Sc2CoNi2Si (Cmcm), (112) surface by RPBE -> DFT-RPBE adsorption energy Ead of molecularly adsorbed N2 -0.65 eV
Lu6Y6Ni2CuGa3Ge6 (Pm), (101) surface by RPBE -> DFT-RPBE adsorption energy Ead of molecularly adsorbed N2 -1.64 eV
ScCoGa (101) surface (Pnma) by RPBE -> DFT-RPBE adsorption energy Ead of molecularly adsorbed N2 -0.98 eV
LaCo2B2 (001) surface (I4/mmm) by RPBE -> DFT-RPBE adsorption energy Ead of molecularly adsorbed N2 -0.41 eV
Er3Co2Ge3 (010) surface (Cmcm) by RPBE -> DFT-RPBE adsorption energy Ead of molecularly adsorbed N2 -0.23 eV
yttrium hexaboride (111) surface (Pm-3m) by RPBE -> DFT-RPBE adsorption energy Ead of molecularly adsorbed N2 -0.12 eV
LaMnSi (001) surface (P4/nmm) by RPBE -> DFT-RPBE adsorption energy Ead of molecularly adsorbed N2 -0.30 eV
YbNi4Si (110) surface (Cmmm) by RPBE -> DFT-RPBE adsorption energy Ead of molecularly adsorbed N2 -0.90 eV